Task: estimate the HSE06 result for CaMg6Cu6 in P6/mmm.
Answer: DOS within ~0.4 eV of EF 0.340 states/eV per atom

Task: estimate the MS1 result for a neutral Al antisite on the Mn site (AlMn) in MnGa4Al in I4/mcm (24 atoms per supercell).
Answer: DOS within ~0.4 eV of EF 0.391 states/eV per atom, spin polarization near EF -15.42 %, cell spin magnetic moment 4.679 μ_B and largest local magnetic moment (spin contribution) 2.066 μ_B